First-principles data

Calculations on the Ca-Ga-Al compound Ca₆GaAl (I4/mmm) with MACE-MPA-0 (machine-learned potential) yield a volume of 33.4 Å³ per atom.
Calculations on In5GaAl2As8 (Amm2) with PBEsol yield a volume of 26.0 Å³ per atom.
With SevenNet-l3i5 (machine-learned potential), we obtain for the Mn-Pt-Ni compound MnPt₄Ni₅ (P4/m) a volume of 13.1 Å³ per atom.
Calculations on the Fe-Ru-Pd-Ni compound FeRuPd₆Ni₄ (C2/m) with r2SCAN yield a volume of 13.4 Å³ per atom.
With WC, we obtain for ScAsO₃ (R3m) a volume of 14.4 Å³ per atom.
With r2SCAN, we obtain for BaAg₂GeSe₃S (Cm) a volume of 26.1 Å³ per atom.
With PBEsol, we obtain for the Y-Ru-Ga compound Y₄Ru₄Ga (C2/m) a volume of 20.6 Å³ per atom.
Calculations on the Co-Pd-Ni compound CoPdNi₄ (Cmmm) with HSE06 (remark: doubtful: the cell isn't fully relaxed) yield a volume of 12.4 Å³ per atom.
With TM, we obtain for MnAlSi (manganese aluminum silicide) (I4mm) a volume of 11.8 Å³ per atom.
Calculations on Rb₄Hg₂O (rubidium mercury oxide) (C2/m) with PBEsol yield a volume of 37.6 Å³ per atom.
Calculations on the Hf-Ti-Zn compound Hf₄TiZn₅ (P4/mmm) with HISS yield a volume of 17.3 Å³ per atom.
Calculations on Sc₄Ir₃RhPt₄Zn₄ (P4̄3m) with PET-OMat-S (machine-learned potential) yield a volume of 15.7 Å³ per atom.
Calculations on the Mg-Cd-Sc-Ag compound Mg₃CdSc₆Ag₂ (I4mm) with PBEsol yield a volume of 21.1 Å³ per atom.
With rev-vdW-DF2, we obtain for the Mg-Y-Cu compound Mg₃Y₂Cu₂ (Cmmm) a volume of 22.3 Å³ per atom.
Calculations on PrCuSb₂ (praseodymium copper antimonide) (P4/nmm) with MACE-MPA-0 (machine-learned potential) yield a volume of 24.6 Å³ per atom.
With r2SCAN, we obtain for Ag3Hg2In3Te6Se2 (P1) a volume of 32.9 Å³ per atom.